Computed values

When V_{Zn} (q = 0) in tetragonal ScZnGa5 (space group P4/mmm, #123) (periodic cell with 28 atoms) is calculated with DFT-r2SCAN, the density of states within about 0.4 eV of the Fermi energy is 0.331 states/eV per atom.

We ran DFT-PBEsol on Au_{Mg} in orthorhombic Mg2Ag5Cu (space group Pbam, #55) (on 1 of 8 sublattice sites) and found that its density of states within about 0.4 eV of the Fermi energy is 0.280 states/eV per atom.

When orthorhombic TaNbCu2Al2 (space group Amm2, #38) is calculated with DFT-r2SCAN (remark: doubtful: the average over energy may be far from the value at the Fermi level itself, and can even change the other way), the density of states within about 0.4 eV of the Fermi energy is 0.653 states/eV per atom.

When Ti_{i} (q = 0) in monoclinic Ti2ZnO (space group P2_1/m, #11) (periodic cell with 32 atoms) is calculated with DFT-HSE06, the density of states within about 0.4 eV of the Fermi energy is 0.405 states/eV per atom.

We ran DFT-HSE06 on Ir_{Pd} (q = 0) (site 1 of 2) in tetragonal IrPd3 (space group I4/mmm, #139) (periodic cell with 32 atoms) and found that its density of states within about 0.4 eV of the Fermi energy is 0.901 states/eV per atom.

We ran AM05 on W_{Mo} (q = 0) in a sheet of WMo2O8 (periodic cell with 33 atoms) and found that its density of states within about 0.4 eV of the Fermi energy is 0.275 states/eV per atom.

We ran rMS-RPBEl on V_{Se} (q = 0) (site 2 of 3) in triclinic WSe6ICl6 (space group P-1, #2) (periodic cell with 28 atoms) and found that its density of states within about 0.4 eV of the Fermi energy is 0.589 states/eV per atom.

When a neutral Al-on-Ag antisite (site 2 of 3) in Ag3Al5 (space group P4mm) (32-atom cell) is calculated with DFT-HSE06, the density of states within about 0.4 eV of the Fermi energy is 0.283 states/eV per atom.

When Cu substituting for Rh (site 2 of 2) in La8Rh5Ag (space group I-4) (1 in 10) is calculated with DFT-PBEsol, the density of states within about 0.4 eV of the Fermi energy is 0.738 states/eV per atom.

When Zn_{Pt} in rhombohedral RhPt3Al4 (space group R3, #146) (on 1 of 12 sublattice sites) is calculated with DFT-HSE06, the density of states within about 0.4 eV of the Fermi energy is 0.296 states/eV per atom.

When orthorhombic RuCo2PtAl4 (space group Cmmm, #65) is calculated with DFT-PBEsol, the density of states within about 0.4 eV of the Fermi energy is 0.355 states/eV per atom.

When Se_{C} in Ti2AlC MAX phase (space group P6_3/mmc, #194) (on 1 of 8 sublattice sites) is calculated with DFT-r2SCAN, the density of states within about 0.4 eV of the Fermi energy is 0.426 states/eV per atom.

When Ga_{Pd} (q = 0) in rhombohedral Ca2Pd3Ga (space group R-3m, #166) (periodic cell with 24 atoms) is calculated with DFT-PBEsol, the density of states within about 0.4 eV of the Fermi energy is 0.426 states/eV per atom.

When orthorhombic Nb4CoNi5Al2 (space group Amm2, #38) is calculated with r²SCAN+rVV10, the density of states within about 0.4 eV of the Fermi energy is 1.165 states/eV per atom.

We ran r²SCAN+SOC on orthorhombic NbWS3Te (space group Pmm2, #25) and found that its density of states within about 0.4 eV of the Fermi energy is 0.389 states/eV per atom.

When Ta_{Ti} in cubic TiCu2Al (space group Fm-3m, #225) (on 1 of 8 sublattice sites) is calculated with DFT-HSE06, the density of states within about 0.4 eV of the Fermi energy is 0.325 states/eV per atom.

When cubic BaBi3 (space group Pm-3m, #221) is calculated with DFT-HSE06 (remark: doubtful), the density of states within about 0.4 eV of the Fermi energy is 0.490 states/eV per atom.

When Ge_{In} in hexagonal LaZnIn (space group P6_3mc, #186) (on 1 of 8 sublattice sites) is calculated with DFT (LDA), the density of states within about 0.4 eV of the Fermi energy is 0.437 states/eV per atom.

When S substituting for C in tetragonal YC2 (space group I4/mmm) (10% S) is calculated with DFT-PBEsol, the density of states within about 0.4 eV of the Fermi energy is 0.237 states/eV per atom.

We ran HISS on monoclinic Hf2ZrSnSe8 (space group P2/m, #10) and found that its density of states within about 0.4 eV of the Fermi energy is 0.068 states/eV per atom.

We ran DFT-HSE06 on Au substituting for Rh in A15 Cr3Rh (space group Pm-3n) (1 in 8) and found that its density of states within about 0.4 eV of the Fermi energy is 0.822 states/eV per atom.

When hexagonal Nb2Fe3Al (space group P6_3/mmc, #194) is calculated with DFT-r2SCAN, the density of states within about 0.4 eV of the Fermi energy is 0.768 states/eV per atom, the spin polarisation near the Fermi level is 48.54 %, the Voigt–Reuss–Hill shear modulus is 104.2 GPa, the isotropic Young's modulus in the Voigt–Reuss–Hill (VRH) scheme is 261.6 GPa, the elastic stiffness constant C11 is 357.2 GPa and the elastic stiffness constant C12 is 100.2 GPa.

When P_{Mo} (q = 0) (next to 5 As and 3 P) in monoclinic Mo4P3As5 (space group Cm, #8) (periodic cell with 36 atoms) is calculated with DFT-r2SCAN, the density of states within about 0.4 eV of the Fermi energy is 0.318 states/eV per atom.

When Ir3RhAl4 (space group I4/mmm) is calculated with DFT-HSE06, the density of states within about 0.4 eV of the Fermi energy is 0.226 states/eV per atom.